At the transition-state theory on CCSD(T)//PBE0-D3(BJ) level, the gas-phase reaction TiMe4 + NH3 → TiMe3(NH2) + CH4 (remark: not checked against measurements; the barrier from the reactants' complex may be much higher) shows a log10 of the rate per molecule in s⁻¹ under 100 Pa of the co-reactant (200 °C) of -2.9, a log10 of the rate per molecule in s⁻¹ under 100 Pa of the co-reactant (300 °C) of -1.9 and a log10 of the rate per molecule in s⁻¹ under 100 Pa of the co-reactant (400 °C) of -1.1.
According to r²SCAN+rVV10, a shorted capacitor of polar (Pca21) HfO2 (001) between Ta-ended TaN(111) electrodes (8 cation planes thick, rock-salt TaN strained to fit the film, abrupt single-domain model, polarization counted from cubic fluorite, planes counted from the interface that the polarization points away from) (remark: not checked against measurements; an electrode reconstructed) has a density of states at the Fermi level in cation plane 1 of 0.19 per eV per cation, a density of states at the Fermi level in cation plane 2 of 0.0094 per eV per cation, a density of states at the Fermi level in cation plane 3 of 0.00056 per eV per cation, a density of states at the Fermi level in cation plane 4 of 7e-05 per eV per cation, a density of states at the Fermi level in cation plane 5 of 7.7e-05 per eV per cation and a density of states at the Fermi level in cation plane 6 of 0.0010 per eV per cation.
At the DD-RSH-CAM level, $\mathrm{W_{i}}$ in w-InN (remark: this charge state isn't settled) shows a distance from the W atom to its nearest neighbour, N (charge +6) of 1.85 Å and a distance from the W atom to its nearest neighbour, N (charge +5) of 1.86 Å.
According to HSE06 on r²SCAN geometries, a Ga atom (neighbours O at 1.88, 1.91, 2.04 and 2.07 Å; H at 1.59 Å; nearest metal Ga at 2.90 Å; 1.58 Å from the defect) at an O vacancy holding one H (charge -1; as H on metal; the missing O was bonded to 3 Ga; nearest metals Ga at 1.5 Å, Ga at 1.7 Å, Ga at 1.9 Å, Ga at 3.3 Å and Ga at 3.5 Å) in amorphous Ga-Zn oxide (Ga:Zn = 5:1) (remark: such values missed their lab check; a learned potential made the glass; metals trap two of the electrons, and in HSE06 such forms are almost never as stable as charge +1) has a quadrupole coupling C_Q of ⁷¹Ga of -23.9 MHz and a field-gradient asymmetry η of 0.70.
According to r²SCAN-D4//PBE0-D3(BJ), the gas-phase reaction Ca(dmap)2 → Ca(dmap) + dmap (dmap: 1-dimethylamino-2-propoxo) (remark: not checked against measurements) has a bond dissociation enthalpy at 298 K of 416.3 kJ/mol.
According to DD-r²SCAN, a nearest-neighbor $\mathrm{O_{i}}$–$\mathrm{Si_{Hf}}$ pair in HfZrO$_4$ (hafnium zirconium oxide) (Pc) (ordered phase of the alloy, minimum-energy defect configuration at each q) (remark: not checked against measurements) has a relaxation volume (charge +2, Fermi level at the valence band top) of 8.2 Å³, a relaxation volume (charge +2, Fermi level at the conduction band bottom) of 12.5 Å³, a slope of the formation energy with tensile biaxial strain in the (001) plane (charge +2, Fermi level at the valence band top) of -163 meV/% and a slope of the formation energy with tensile strain under uniaxial stress along [100] (charge +2, Fermi level at the valence band top) of -103 meV/%.
According to rev-vdW-DF2, subsurface interstitial H under the Si-terminated TaSi2(10-12) surface (1.0 H atoms/nm², most stable site up to 2.15 Å deep) has a vibrational frequency of H in the fixed host (lowest of three modes) of 641 cm⁻¹, a vibrational frequency of H in the fixed host (middle of three modes) of 1042 cm⁻¹ and a vibrational frequency of H in the fixed host (highest of three modes) of 1293 cm⁻¹.
According to r2SCAN, substitutional Cl at the O site in amorphous InGaZnO$_4$ quenched at 3 K/ps (original local environment of the O site: 2 Zn at 2.02 and 2.10 Å, 2 In at 2.07 and 2.12 Å) (remark: a learned potential made the glass; not checked against measurements; one site in one model; the ion has left its site, so it's more like an interstitial near a neutral vacancy; includes a lasting rearrangement of the glass; in a larger cell the conduction band may take its electrons) has a transition level below conduction band (+1/-1) of -0.90 eV.
According to HSE06, Y on Hf's site near the interface of monoclinic HfO2(001) on amorphous SiO2 (site 0.9 Å inside monoclinic HfO$_2$, counted from interface 2, coordinated to 7 O) (remark: one site in one model; a metastable level; this method missed its lab check; includes rebonding) has a vertical level above valence band of monoclinic HfO2 (charge +1 to 0) of 5.65 eV, a relaxation energy after the vertical transition (charge +1 to 0) of 4.11 eV and a mass-weighted displacement ΔQ between the charge states (+1/0) of 8.4 amu^½ Å.
At the ωB97M-V//ωB97X-D3(BJ) level, gaseous TiBr⁻ (triplet, anion of: titanium monobromide) (remark: the singlet is spin-contaminated, so the true gap is probably about twice this) shows an electronic energy of the singlet relative to the triplet of 0.44 eV.
According to HSE06-D3(BJ)//r²SCAN+rVV10 with a CCSD(T) cluster correction, the reaction O-H* + SiH2I2 → O-SiHI2* + H2 (first ligand exchange) on a-SiO$_2$ surface with an areal OH density of 4.1 × 10¹⁴ cm⁻² (1.45 nm² surface cell) (remark: r2SCAN+rVV10 missed its lab check on barriers; a lower path may exist; one patch of a glass that a learned potential made) has an activation barrier (from the adsorbed state) of 1.67 eV, a transition-state energy (relative to the separated reactants) of 0.77 eV, a reverse barrier (from the adsorbed products) of 2.18 eV and an overall barrier (largest rise from any state to a later one, desorption included) of 1.67 eV.
According to ωB97M-V/SMD//B3LYP-D4 with 12 explicit outer waters, the aqueous half-reaction [Ru(OH)4(H2O)2] + e⁻ ⇌ [Ru(OH)4(H2O)2]⁻ (remark: the method's mean absolute error on like measurements is 0.19 V) has a standard reduction potential vs SHE of 0.35 V.